First-principles data

LDA run on InGaAlP3 (space group Imm2, No. 44) finished: volume per atom = 21 A^3/atom